Q: What does r²SCANh give for NiHfW3O12 (space group #148) (remark: the magnetic order is undecided)?
A: The largest atomic moment is 1.73 μB, the magnetisation is 0.07 T and the lead of parallel spins over the best other order is 0.0 meV per magnetic atom.

Q: What does HSE06 give for K2TlIn9Ga6O24 (space group #12)?
A: The calculated band gap is 2.48 eV.

Q: What does r2SCAN give for CoRu (space group #51)?
A: The net moment is 0.00 μB/atom.

Task: estimate the PBEsol result for Pt4Si7 (space group Fd-3m).
Answer: density 8.83 g/cm³, energy above competing phases 24 meV/atom and states at Fermi level 0.31 per eV per atom